Calculated properties

| Compound | System | Theory | Remark | Result |
|---|---|---|---|---|
| a-InGaZnO4 at a low density of 5.53 g/cm³ | O atom (bonded to 1 In and 2 Ga at 1.84 to 2.23 Å), undefected host, quenched structure no. 1 | LAK on r2SCAN geometries | such values missed their lab check; a learned potential made the glass | electric quadrupole coupling constant C_Q of the O-17 nucleus 4.70 MHz |
| amorphous mixed oxide of indium, gallium and zinc in the atomic proportions 1:3:2 | O atom (bonded to 2 In and 1 Ga; 2.78 Å from the defect) at an O vacancy holding one H (charge +1; as H on metal; the missing O was bonded to 1 In, 1 Ga and 1 Zn; nearest metals Zn at 1.7 Å, Ga at 2.0 Å, In at 2.6 Å, Ga at 3.1 Å and Ga at 3.2 Å) | HSE06 on r2SCAN geometries | such values missed their lab check; a learned potential made the glass | electric quadrupole coupling constant C_Q of the O-17 nucleus 5.81 MHz |
| amorphous mixed oxide of indium, gallium and zinc in the atomic proportions 10:1:1 | O atom (bonded to 3 In and 1 Zn at 2.08 to 2.21 Å), undefected host, quenched structure no. 4 | DFT (r2SCAN) | such values missed their lab check; a learned potential made the glass | electric quadrupole coupling constant C_Q of the O-17 nucleus 2.75 MHz; asymmetry parameter η of the electric field gradient tensor 0.60 |
| amorphous In-Zn oxide (In:Zn = 2:1) | O atom (neighbours Zn at 1.97 Å (which has 4 O), In at 2.11 Å (4 O), In at 2.17 Å (6 O); 2.33 Å from the defect) at an O vacancy (charge +2; the missing O was bonded to 3 In and 1 Zn; nearest metals In at 2.1 Å, In at 2.2 Å, Zn at 2.3 Å, In at 2.7 Å and Zn at 3.2 Å) | HSE06 on r2SCAN geometries | such values missed their lab check; a learned potential made the glass; includes a lasting rearrangement of the glass | electric quadrupole coupling constant C_Q of the O-17 nucleus 5.16 MHz; asymmetry parameter η of the electric field gradient tensor 0.38 |
| amorphous oxide of In and Zn in the atomic ratio 1:3 | O atom (bonded to 3 In and 1 Zn; 3.09 Å from the defect) at an O vacancy holding one H (charge -1; as H on metal; the missing O was bonded to 1 In and 3 Zn; nearest metals Zn at 2.0 Å, Zn at 2.1 Å, Zn at 2.4 Å, In at 2.5 Å and Zn at 3.1 Å) | HSE06 on r2SCAN geometries | such values missed their lab check; a learned potential made the glass; it may ionize in a larger cell; metals trap two of the electrons, and in HSE06 such forms are almost never as stable as charge +1; includes a lasting rearrangement of the glass | electric quadrupole coupling constant C_Q of the O-17 nucleus 1.12 MHz |
| amorphous mixed oxide of indium, gallium and zinc in the atomic proportions 4:2:3 | O atom (bonded to 1 In, 1 Ga and 1 Zn; 1.60 Å from the defect) at interstitial H (charge +1; as a hydroxyl; nearest metals Ga at 2.5 Å, In at 2.5 Å, In at 2.6 Å, Ga at 2.7 Å and In at 2.8 Å) | HSE06 on r2SCAN geometries | such values missed their lab check; a learned potential made the glass | electric quadrupole coupling constant C_Q of the O-17 nucleus -2.66 MHz |
| amorphous mixed oxide of indium, gallium and zinc in the atomic proportions 3:1:2 | O atom (bonded to 2 In, 1 Ga and 1 Zn at 1.93 to 2.31 Å), undefected host, quenched structure no. 1 | HSE06 on r2SCAN geometries | such values missed their lab check; a learned potential made the glass; the sign means little, as η is near 1 | electric quadrupole coupling constant C_Q of the O-17 nucleus 4.68 MHz |
| amorphous mixed oxide of indium, gallium and zinc in the atomic proportions 1:3:6 | O atom (bonded to 2 Ga and 1 Zn at 1.86 to 2.05 Å), undefected host, quenched structure no. 3 | HSE06 on r2SCAN geometries | such values missed their lab check; a learned potential made the glass | electric quadrupole coupling constant C_Q of the O-17 nucleus -5.09 MHz |
| a-Ga2O3 | O atom (bonded to 3 Ga; 2.76 Å from the defect) at an O vacancy holding two H (charge +2; as one H on metal and a hydroxyl; the missing O was bonded to 4 Ga; nearest metals Ga at 1.8 Å, Ga at 2.1 Å, Ga at 2.2 Å, Ga at 2.4 Å and Ga at 3.3 Å) | HSE06 on r2SCAN geometries | such values missed their lab check; a learned potential made the glass | electric quadrupole coupling constant C_Q of the O-17 nucleus 6.94 MHz |
| amorphous In-Ga-Zn oxide (In:Ga:Zn = 2:1:2) | O atom (bonded to 2 In and 2 Zn at 1.94 to 2.31 Å), defect-free, quenched sample 1 | DFT (r2SCAN) | such values missed their lab check; a learned potential made the glass | electric quadrupole coupling constant C_Q of the O-17 nucleus -1.96 MHz; asymmetry parameter η of the electric field gradient tensor 0.80 |
| amorphous oxide of In and Ga in the atomic ratio 1:5 | O atom (bonded to 3 Ga; 2.81 Å from the defect) (the higher in coupling of 2 such) at interstitial H (charge +1; as a hydroxyl; nearest metals Ga at 2.5 Å, Ga at 2.5 Å, Ga at 2.7 Å, Ga at 2.8 Å and Ga at 3.1 Å) | DFT (r2SCAN) | such values missed their lab check; a learned potential made the glass | electric quadrupole coupling constant C_Q of the O-17 nucleus 5.92 MHz; asymmetry parameter η of the electric field gradient tensor 0.80 |
| amorphous oxide of Ga and Zn in the atomic ratio 1:1 | O atom (bonded to 1 Ga and 3 Zn; 3.00 Å from the defect) at an O vacancy holding one H (charge -1; as H on metal; the missing O was bonded to 2 Ga and 2 Zn; nearest metals Ga at 1.3 Å, Zn at 1.8 Å, Zn at 2.1 Å, Zn at 3.2 Å and Zn at 3.4 Å) | LAK on r2SCAN geometries | such values missed their lab check; a learned potential made the glass; metals trap two of the electrons, and in HSE06 such forms are almost never as stable as charge +1 | electric quadrupole coupling constant C_Q of the O-17 nucleus 3.60 MHz |
| amorphous In-Ga-Zn oxide (In:Ga:Zn = 1:2:1) | O atom (neighbours Ga at 1.84 Å (which has 4 O), Ga at 1.89 Å (4 O), In at 2.17 Å (5 O); 2.66 Å from the defect) at an O vacancy (charge 0; the missing O was bonded to 3 Ga; nearest metals Ga at 1.6 Å, Ga at 1.6 Å, Ga at 2.4 Å, Ga at 3.2 Å and Zn at 3.4 Å) | LAK on r2SCAN geometries | such values missed their lab check; a learned potential made the glass | electric quadrupole coupling constant C_Q of the O-17 nucleus 5.83 MHz; asymmetry parameter η of the electric field gradient tensor 0.42 |
| amorphous In2O3 | O atom (bonded to 4 In; to 3 In without the defect; 2.77 Å from the defect) at an O vacancy (charge +2; the missing O was bonded to 4 In; nearest metals In at 2.2 Å, In at 2.3 Å, In at 2.3 Å, In at 2.7 Å and In at 3.6 Å) | DFT (r2SCAN) | such values missed their lab check; a learned potential made the glass; includes a lasting rearrangement of the glass | electric quadrupole coupling constant C_Q of the O-17 nucleus -1.20 MHz; asymmetry parameter η of the electric field gradient tensor 0.52 |
| amorphous mixed oxide of indium, gallium and zinc in the atomic proportions 2:2:1 | O atom (neighbours In at 2.15 Å (which has 6 O), In at 2.21 Å (5 O), In at 2.34 Å (5 O), In at 2.40 Å (5 O); 2.6 Å from the defect) at interstitial H (charge -1; as H on metal; nearest metals In at 1.9 Å, In at 2.0 Å, In at 2.2 Å, Zn at 2.9 Å and Ga at 3.2 Å) | LAK on r2SCAN geometries | such values missed their lab check; a learned potential made the glass; usually not the lowest form at this charge | electric quadrupole coupling constant C_Q of the O-17 nucleus 2.48 MHz; asymmetry parameter η of the electric field gradient tensor 0.42 |
| amorphous oxide of Ga and Zn in the atomic ratio 2:1 | O atom (bonded to 2 Ga and 1 Zn; 2.34 Å from the defect) at an O vacancy holding one H (charge -1; as H on metal; the missing O was bonded to 3 Ga; nearest metals Ga at 1.9 Å, Ga at 1.9 Å, Ga at 2.3 Å, Zn at 3.2 Å and Ga at 3.3 Å) | DFT (r2SCAN) | such values missed their lab check; a learned potential made the glass; metals trap two of the electrons, and in HSE06 such forms are almost never as stable as charge +1; the sign means little, as η is near 1 | electric quadrupole coupling constant C_Q of the O-17 nucleus 3.98 MHz; asymmetry parameter η of the electric field gradient tensor 0.93 |